compound & case & method & remark & log10 of the site-normalised net rate (s⁻¹) at 150 °C, parallel reactions not considered & log10 of the site-normalised net rate (s⁻¹) at 250 °C, parallel reactions not considered & log10 of the site-normalised net rate (s⁻¹) at 350 °C, parallel reactions not considered \\
\hline
bare TiN(100) & reaction NiCp2 → Ni(C5H5)* + C5H5* (NiCp2 = bis(cyclopentadienyl)nickel) at a full inhibitor layer of aniline (bound by aniline → C6H6N* + ½ H2; 4.5 per nm²), less one molecule per cell,, 1.78 nm² cell, gas at 10 Pa & transition-state theory on optB88-vdW//r2SCAN+rVV10 & not checked against measurements; from a constrained structure, not a true saddle; the final products' energy is unknown; with estimated vibrations & -32.0 & -25.9 & -21.7 \\